Calculated properties

With PBE, we obtain for ordered Cd0.5Zn0.5Te (space group R3m, rhombohedral) (-3.6% (0001) biaxial strain) a lowest optical-branch frequency at the BZ center (negative for an imaginary mode) of 31.31 1/cm.

Calculations on Cu1 S2 Zn1 (space group Pmc21, orthorhombic) with PET-OMAD-S (machine-learned potential) yield a lowest optical-branch frequency at the BZ center (negative for an imaginary mode) of 68.40 1/cm.